orthorhombic perovskite sodium tantalum oxide (space group Pnma) by DFT-r2SCAN -> bulk modulus B0 134 GPa